Computed values

At the RPBE//rev-vdW-DF2 level, *MoO2I2 → *MoO2I + *I on Mo(110) predosed with oxygen to 10.7 atoms nm⁻² (simulation cell of 1.12 nm² in the surface plane) (remark: the layer rearranges into a higher form than its reference, and a lower one may exist; the layer has a lower arrangement that the search missed; the barrier may be far too high, as the path may not begin at the reactant's lowest pose; no saddle was found on the path) shows a maximum of the proposed path's energy profile (separately adsorbed products set to zero) of 0.92 eV.
According to r²SCAN ΔSCF, an In atom (neighbours O at 1.98, 2.05, 2.08 and 2.10 Å; nearest metal Ga at 3.17 Å; 3.45 Å from the defect) at interstitial H (charge +1; as a hydroxyl; nearest metals In at 2.6 Å, In at 2.6 Å, Ga at 2.7 Å, In at 3.1 Å and Zn at 3.2 Å) in amorphous indium gallium zinc oxide with an atomic ratio of In:Ga:Zn = 10:1:1 (remark: not checked against measurements; a learned potential made the glass; without the cell's charged background, about 0.2 eV higher per unit of positive charge) has a XPS chemical shift ΔE_b of the In 3d level relative to its mean in the defect-free film of 0.22 eV.
According to ωB97M-V//ωB97X-D3(BJ), gaseous IrCp(CNMe)⁻ (anion of: (cyclopentadienyl)(methyl isocyanide)iridium) has a spin multiplicity of the lowest electronic state of 2.
At the rev-vdW-DF2 level, the dissociation step O2(a) → 2 O(a) over Rh(111) with a Cp ligand density of 1.9 nm⁻² (simulation cell of 1.57 nm² in the surface plane) (remark: this method missed its lab check on clean surfaces' barriers; any barrier to entering the layer is left out) shows an apparent activation energy relative to the gas-phase reactant of -1.86 eV.
According to RPBE on rescaled r²SCAN geometries, the bound H–vacancy pair, with the vacancy on the Ir site, in IrAl intermetallic (space group Pm-3m, #221) (H with 1 Ir and 4 Al neighbors, including Ir vacancy formation, chemical potentials from gaseous H2 for H and the pure element for Ir) (remark: not checked against measurements; the real crystal is probably full of vacancies, unlike this ideal one) has a solution energy without ZPE correction of 1.40 eV and a solution energy E_sol with r²SCAN ZPE of 1.48 eV.
At the HSE06 on r²SCAN+rVV10 geometries level, polar orthorhombic (Pca21) ZrO2 with Ti on 6.25% of the cation sites ((001) film at -2% biaxial strain, one quasi-random Zr30Ti2O64 cell, lowest unconstrained path found for polarization reversal in 32 formula units) (remark: not checked against measurements; the path passes a structure below both polar states) shows a ferroelectric switching barrier of 31.5 meV per formula unit.
At the PBE0-D3(BJ) on r²SCAN+rVV10 geometries level, the reaction Na-O + H2O → Na-OH + H-O of one molecule with one Na-O bond in Na2Si2O5 in non-crystalline form (single typical site, bond length 2.23 Å, first shell of target Na: 5 O, of leaving O: 1 Si and 3 Na, angles to the bond at O: 97°, 97°, 134°) (remark: a learned potential made the glass) shows a calculated zone-centre energy gap of the cell prior to the molecule's arrival of 6.20 eV and a calculated Γ–Γ gap of the periodic cell at the reactant-complex geometry of 6.28 eV.
At the harmonic transition-state theory on RPBE//rev-vdW-DF2 level, the elementary step SiC_ads → C_ads + Si_ads at the Al-terminated Al3Ti(110) surface shows a log10(k_f/s⁻¹) at 200 °C of 1.9, a log10(k_f/s⁻¹) at 300 °C of 3.8, a log10(k_f/s⁻¹) at 400 °C of 5.2 and a log10 of the reverse reaction rate per site in s⁻¹ at unit coverages and 300 °C of 8.8.
At the HSE06 (partly with r²SCAN force constants) + T-matrix and Boltzmann transport level, a Ti_{Ga} center in alpha-Ga2O3 (space group R-3c, #167) (+1 charge state, 1 × 10²⁰ defects per cm³, excluding phonon scattering by free carriers) (remark: the same calculation in r2SCAN missed its lab check on dopants that give free carriers) shows an avg. phonon-defect scattering rate (ΔM only, f = 1.5 THz) of 0.024 ns⁻¹, an avg. phonon-defect scattering rate (ΔM only, f = 2 THz) of 0.083 ns⁻¹, an avg. phonon-defect scattering rate (ΔM only, f = 3 THz) of 0.55 ns⁻¹, an avg. phonon-defect scattering rate (ΔM only, f = 4 THz) of 3.2 ns⁻¹, an avg. phonon-defect scattering rate (ΔM only, f = 6 THz) of 10 ns⁻¹ and an avg. phonon-defect scattering rate (ΔM only, f = 8 THz) of 15 ns⁻¹.
According to r2SCAN meta-GGA, Au_{Ag}–V_{Ag} in face-centered cubic Ag (ground-state configuration along the migration path) (remark: a rival form or path lies close; the same calculation in PBEsol missed its lab check) has a V_rel of -5.7 Å^3.
According to r²SCAN+rVV10, O3 adsorbed on an amorphous SiO2 surface with 2.1 –OTMS and 2.1 OH per nm² (adsorbed as the whole molecule, 0.69 per square nanometre) (remark: one small patch, and a learned potential made the glass; the surface is metastable, as it has a lower form; at best metastable, as a reacted form is lower in r2SCAN+rVV10) has a min. nonbonded d(O···H), O in adsorbate, H in surface of 2.20 angstrom and a largest change in d(O–O) from the free to the adsorbed molecule of 0.003 angstrom.
According to HSE06 on r²SCAN geometries, a Ga atom (bonded to 4 O and 1 H; to 4 O without the defect; 1.81 Å from the defect) at interstitial H (charge -1; as H on metal; nearest metals Ga at 1.7 Å, Ga at 1.8 Å, Ga at 2.5 Å, In at 2.8 Å and Ga at 3.2 Å) in amorphous phase of InGaZnO4 (270 K/ps quench) (remark: such values missed their lab check; a learned potential made the glass; usually not the lowest form at this charge; includes a lasting rearrangement of the glass) has a ⁷¹Ga quadrupole coupling C_Q (eQV_zz/h) of 17.0 MHz.
According to r2SCAN meta-GGA, RuAl (CsCl prototype), Σ3 (112)[1-10] symmetric tilt grain boundary, Co on Al site (1 solute atom per 0.87 nm²) (remark: not checked against measurements; the host has moments that may be an artifact) has a change in ideal work of separation per segregant atom, Rice-Wang thermodynamic model, segregant at its most favourable site on either fracture surface (negative if embrittling) of 0.00 eV, a change in work of separation per area, solute in the most favourable surface site on either side of the fracture of 0.00 J m⁻² and a surface segregation energy from a substitutional site in bulk RuAl, solute at its most stable site on either fracture surface (negative if bound) of -0.17 eV.
At the rev-vdW-DF2 level, SiF3_ad → SiF2_ad + F_ad on TiSi2(021) (C49 phase, Si termination, axes b > c > a) (remark: this method missed its lab check) shows an E_TS − E_IS, with the adsorbed reactant as initial state of 0.72 eV.
According to PBEsol on r²SCAN+rVV10 geometries, a short-circuited TiN(111)/Al0.67Sc0.33N(0001)/TiN(111) capacitor with a wurtzite film and Ti-terminated electrodes (8 cation planes thick, ordered alloy with zigzag chains of the rarer cation, rock-salt TiN strained to fit the film, abrupt single-domain model, with 1/3 N removed for each outermost cation at its top interface, polarized away from the top interface) (remark: not checked against measurements; the electrode is strained by up to 5.6%; includes any change in the interface's reconstruction) has an energy change from the stoichiometric interface (relative to N2 at 0 K, uncorrected) of 3.05 eV per N removed.
According to transition-state theory on r²SCAN+rVV10, the reaction O-H* + Ru(C6H6)(chd) → O-Ru(C6H6)(chd·H)* (Ru(C6H6)(chd) = (benzene)(1,3-cyclohexadiene)ruthenium) on Cu2O(100) with 5.6 bridging OH per nm² (a model of copper's native oxide) (1.43 nm² cell, gas at 10 Pa) (remark: this method missed its lab check on sticking probabilities; a lower path may exist; with estimated vibrations) has a log10 of the prefactor of the reaction from the adsorbed state in s⁻¹ at 250 °C of 11.6 and a log10 of the surface reaction rate constant relative to the adsorbed state, k in s⁻¹, T = 250 °C of -1.0.
At the rev-vdW-DF2 level, the loss of one CH3CH(CH2)CH3 ligand from Al(CH3CH(CH2)CH3)2(Me-amd)* to give Al(CH3CH(CH2)CH3)(Me-amd)* + CH3CH(CH2)CH3* on NiAl(110) (Al/Ni-terminated) (Me-amd: N,N'-dimethylacetamidinate) shows a d(Al–C) at the transition state for the bond being cleaved of 2.53 angstrom, a ν_imag of the transition state (magnitude, slab frozen) of 88 1/cm, a net atomic Bader charges summed over the adsorbate in the transition state of -0.31 e and a zero-point energy contribution to the forward activation barrier of -0.04 eV.
According to r²SCAN+rVV10, HfI4 adsorbed on a full inhibitor layer of trimethoxy(propyl)silane (bound by Si(nPr)(OMe)3 + H* → SiC5H13O2* + CH4O; 2.5 per nm²), less one molecule per cell, on non-crystalline HfO2 with 6.7 surface OH groups per square nanometer (lateral cell area: 1.19 nm²) (remark: not checked against measurements; includes a rearrangement of the surface; one patch of a glass that a learned potential made) has a molecular ΔE_ads (negative for binding) of -1.37 eV.
According to RPBE on r²SCAN+rVV10 geometries, a shorted SrIrO3(001)/BaTiO3(001)/SrIrO3(001) MFM stack (tetragonal P4mm ferroelectric, SrO electrode termination) (TiO2-terminated film of 17 cation planes, cubic perovskite SrIrO3 electrodes coherently strained to the film, sharp interfaces, monodomain) (remark: not checked against measurements; a band edge may be pinned at the Fermi level) has a through-thickness electric field in the film (positive along P, negative against it) of -1.8 MV/cm.
According to PBEsol + SOC + Boltzmann transport, W(110) (bcc) + 7.9 at./nm² C (random deposition + anneal) (arithmetic mean, n = 2 samples, simulation cell 114 Å² in area) (remark: the same calculation in r2SCAN missed its lab check) has a drift-momentum loss fraction 1 − p on electron scattering (specular = 0) of 0.731, a surface-scattering contribution to the resistivity–thickness product per surface, thick-film limit, averaged over current directions of 11.53 μΩ cm nm, a surface-scattering contribution to the resistivity–thickness product per surface, thick-film limit, current along [001] of 13.41 μΩ cm nm and a surface-scattering contribution to the resistivity–thickness product per surface, thick-film limit, current along [1-10] of 9.65 μΩ cm nm.
According to r²SCAN+rVV10, a Cl atom (bonded to 3 Ru of the surface; one of 3 alike) of reacted GeCl4 (split into ClGe (on Ru) and 3 × Cl (on Ru)) on clean Ru(0001) (coverage 0.99 × 10¹⁴ cm⁻²) (remark: other products may be lower) has a shortest Cl(adsorbate)–Ru(surface) bond length of 2.46 angstrom, a maximum Cl–Ru bond distance to the substrate of 2.50 angstrom and a z − z(top heavy atom of the adsorbate-free surface) of 1.9 angstrom.
At the HSE06 hybrid DFT level, the in-layer Li interstitial defect in free-standing ML 2H-WSe2 (remark: the same atoms are lower as another defect; the spin is unsure; such sites, shapes and spins missed their lab check) shows a μ_spin, net, at charge 0 of 3 μB and a μ_spin, net, at charge -1 of 2 μB.
According to ωB97M-V/SMD//B3LYP-D4, the aqueous cleavage of the Ge-H bond of Ge(GeH3)(OH)2-H (a cluster model of germanium) by water (3 further explicit waters, in pure water, associative path) (remark: this method missed its lab check) has an electronic energy of the pre-reaction complex with respect to the separated reactants of -36.2 kJ mol⁻¹, an electronic energy change from the isolated reactants to the first TS (germanium–oxygen bond formation and 2 hydrogen transfers) of 53.0 kJ mol⁻¹, an electronic energy of the intermediate (IM, adduct) relative to the separated-reactant asymptote of 45.1 kJ mol⁻¹, an E_el(TS2, Ge–H breaking and H transfer) − E_el(separated reactants) of 106.4 kJ mol⁻¹ and an E_elec(PC) rel. to isolated reactants of -31.4 kJ mol⁻¹.
At the r2SCAN meta-GGA level, L12 NbZn3 (space group Pm-3m) shows a unit-cell parameter a of 3.901 angstrom. In the lab, it shows a = 3.932 Å (Cu3Au type).